Calculated properties

DFT-LDA run on MoSi2-type Au₂Al finished: N(E) within ~0.2 eV of E_F = 0.239 states/eV per atom, Fermi velocity averaged over the Fermi surface = 11.57 10⁵ m/s
GGA-PBE run on cubic NaBaNbBiO₆ (F4̄3m), 4 GPa finished: N(E) within ~0.2 eV of E_F = 0.177 states/eV per atom
GGA-PBEsol run on rhombohedral HfTaCSi (R3m), 10 GPa finished: N(E) within ~0.2 eV of E_F = 0.544 states/eV per atom, Fermi velocity averaged over the Fermi surface = 4.649 10⁵ m/s
GGA-PBE run on cubic TiRu₂Al (Fm3̄m), at the lattice parameters of TiNi₂Al finished: N(E) within ~0.2 eV of E_F = 0.829 states/eV per atom, Fermi velocity averaged over the Fermi surface = 3.565 10⁵ m/s, VRH shear modulus G = 123.5 GPa, polycrystalline Young's modulus (Hill) = 327.3 GPa, C11 = 469.5 GPa, C12 = 231.9 GPa
r2SCAN meta-GGA run on tetragonal Lu₂Pd₂Sn (P4/mbm), at the lattice parameters of Lu₂Pd₂Pb finished: N(E) within ~0.2 eV of E_F = 0.464 states/eV per atom
GGA-PBEsol run on orthorhombic Pd₂PtNi₅ (Cmmm), at the lattice parameters of Fe₂PtNi₅ finished: N(E) within ~0.2 eV of E_F = 1.504 states/eV per atom, near-E_F spin polarization = -66.10 %, maximum local spin moment = 0.660 μB
TPSS run on hexagonal TiMoN₂ (P6̄m2) finished: N(E) within ~0.2 eV of E_F = 0.443 states/eV per atom, Fermi velocity averaged over the Fermi surface = 4.220 10⁵ m/s
DFT-LDA run on monoclinic NbMo₂CrN₄ (P2/m), +3% (100) biaxial strain, out-of-plane dimension fixed (remark: doubtful) finished: N(E) within ~0.2 eV of E_F = 0.585 states/eV per atom